Calculated properties

| Compound | Space group | System | Theory | Remark | Highest phonon wavenumber at q = 0 (without LO–TO splitting) [cm⁻¹] |
|---|---|---|---|---|---|
| PdIn2 | I4/mcm | - | DFT-HSE06 | without LO-TO splitting | 191 |
| tetragonal K4GaBr5 | I4 | +3% equibiaxial strain in (001), other strain components zero | DFT-PBEsol | without LO-TO splitting | 124 |
| SrMn2Bi2 | P-3m1 | on the lattice of CaMn2Bi2 | SevenNet-0 (machine-learned potential) | without LO-TO splitting | 162 |
| SnSi7 | I-42m | at 4 GPa | DFT-PBEsol | without LO-TO splitting | 527 |
| trigonal Mg2Y2LuIn | P-3m1 | (0001) biaxial strain, ε = +0.75% | DFT-r2SCAN | without LO-TO splitting | 243 |
| La4Ag3Zn | P4/mmm | at 4 GPa | DFT-r2SCAN | without LO-TO splitting | 131 |
| rhombohedral NaRhSe2 | R-3m | - | DFT-PBEsol | without LO-TO splitting | 240 |
| trigonal Ba2SeH2 | P-3m1 | - | r2SCAN+D4 | without LO-TO splitting | 761 |